* amorphous InGaZnO4 (cooled at 3 K/ps), O atom (bonded to 1 In and 3 Zn; 3.30 Å from the defect) at an O vacancy (charge 0; the missing O was bonded to 1 Ga and 3 Zn; nearest metals Ga at 1.6 Å, Zn at 1.8 Å, Zn at 1.8 Å, Zn at 3.1 Å and Ga at 3.4 Å): r2SCAN meta-GGA (remark: not checked against measurements; a learned potential made the glass; with the core hole its sign may differ) O 1s binding energy shift in the initial-state approximation, relative to the O mean in the pristine film -0.08 eV, initial-state oxygen 1s core-electron binding energy minus that of the same atom without the defect -0.12 eV